Calculations on GaNbTi₂ (001) in No. 63 (slab: large) with r²SCAN yield an adsorption energy of OH by r2SCAN of -2.734 eV. With r²SCAN, we obtain for Zn₆RhCa₂ (101̄0) in No. 164 (slab: large) an adsorption energy of OH by r2SCAN of -1.39 eV. With r²SCAN, we obtain for Cu₃Mg₂Y₃ (0001) in No. 193 an adsorption energy of OH by r2SCAN of -2.91 eV, an adsorption energy of Cl by r2SCAN of -3.30 eV and an adsorption energy of Cl less that of OH by r2SCAN of -0.391 eV. With r²SCAN, we obtain for the (001) surface of Pd5PbSe2 in I4/mmm (slab: large) an adsorption energy of OH by r2SCAN of 1.69 eV, an adsorption energy of OOH by r2SCAN of 4.87 eV and an adsorption energy of OH less that of OOH by r2SCAN of -3.177 eV. Calculations on the (0001) surface of LiMoN2 in R3m (slab: large) with r²SCAN yield an adsorption energy of OH by r2SCAN of -0.61 eV. With r²SCAN, we obtain for Pd₃Se (112) in No. 63 an adsorption energy of OH by r2SCAN of 0.53 eV, an adsorption energy of OOH by r2SCAN of 3.87 eV and an adsorption energy of OH less that of OOH by r2SCAN of -3.343 eV. Calculations on InCdAg₃ (103̄) in No. 11 with r²SCAN yield an adsorption energy of OH by r2SCAN of 0.16 eV, an adsorption energy of OOH by r2SCAN of 3.65 eV and an adsorption energy of OH less that of OOH by r2SCAN of -3.49 eV. Calculations on Pt₃Sc₂Sr (001) in No. 123 with r²SCAN yield an adsorption energy of OH by r2SCAN of -1.91 eV, an adsorption energy of OOH by r2SCAN of 1.28 eV and an adsorption energy of OH less that of OOH by r2SCAN of -3.196 eV. Calculations on the (11-21) surface of Ba3Pt2Sb3 in P-62m (slab: large) with r²SCAN yield an adsorption energy of OH by r2SCAN of -1.20 eV, an adsorption energy of OOH by r2SCAN of 1.73 eV and an adsorption energy of OH less that of OOH by r2SCAN of -2.929 eV. Calculations on AgPdCa₂ (110) in No. 123 with r²SCAN yield an adsorption energy of OH by r2SCAN of -1.82 eV, an adsorption energy of OOH by r2SCAN of 1.56 eV and an adsorption energy of OH less that of OOH by r2SCAN of -3.39 eV. Calculations on the (001) surface of Er2RhAl4Ge2 in I4/mmm with r²SCAN yield an adsorption energy of OH by r2SCAN of -1.91 eV, an adsorption energy of Cl by r2SCAN of -2.61 eV and an adsorption energy of Cl less that of OH by r2SCAN of -0.695 eV.